transition-state theory on optB88-vdW//r²SCAN+rVV10 (no better than guessing on published processes) gives the initial uptake of SiH3Cl with no inhibitor on Si(110), with one H on each top Si atom versus amorphous SiO2 with 4.1 OH per nm² (precursor pressure at the surface 10 Pa) (remark: r2SCAN+rVV10 missed its lab check on sticking probabilities; first steps on ideal surfaces, not a film's selectivity; one patch of a glass that a learned potential made; the limits are for a further step that takes 1 s or no time; the slab has a lower form; this approach missed its lab check on selectivity) a lower limit of log10 of the uptake rate on H-terminated Si(110) over that on SiO2 (400 °C) of -10.2, a lower limit of log10 of the uptake rate on H-terminated Si(110) over that on SiO2 (500 °C) of -8.8, a lower limit of log10 of the uptake rate on H-terminated Si(110) over that on SiO2 (600 °C) of -7.7, a upper limit of log10 of the uptake rate on H-terminated Si(110) over that on SiO2 (400 °C) of -7.3, a upper limit of log10 of the uptake rate on H-terminated Si(110) over that on SiO2 (500 °C) of -6.3 and a upper limit of log10 of the uptake rate on H-terminated Si(110) over that on SiO2 (600 °C) of -5.5.